Simulation summary

* La2PbI2 (space group R-3m, #166), +0.5% biaxial strain in the (001) plane: DFT (LDA) optical transition energy (median) 1.197 eV
* C12H8Br2AuN4 (space group P-1, #2): optB88-vdW (remark: doubtful: the average over energy may be far from the value at the Fermi level itself, and can even change the other way) N(E) within ~0.4 eV of EF 0.105 states/eV per atom
* VMo2NbO8 (space group P2/m, #10): DFT (r2SCAN) unit-cell edge length a 4.825 Å, cell length b 2.798 Å, c lattice constant 9.646 Å, density 5.914 g cm⁻³, average nearest-neighbor distance ⟨dNN⟩ 1.958 Å, ∠(a, c) of the conventional cell 90.63 deg
* BaPdAgBiSb (space group Pma2, #28), at 3 GPa: DFT-PBEsol average volume per atom 24.7 Å³/atom
* Ti4Ru5Al (space group P4/mmm), +2.4% uniaxial strain along [100]: DFT-PBEsol average volume per atom 14.1 Å³/atom
* Ta3Mn8Mg (space group P3m1, #156): DFT-PBEsol average volume per atom 12.6 Å³/atom
* Ge2SiN4 (space group I-42d), -2% uniaxial strain along [001]: hybrid DFT (HSE06) mean strain normal to the load axis 0.698 %
* MnPt9Au2 (space group P4/mmm, #123): DFT (LDA) N(E) within ~0.4 eV of EF 1.015 states/eV per atom, spin polarization around the Fermi energy 10.26 %, maximum spin magnetic moment on a single atom 3.443 μ_B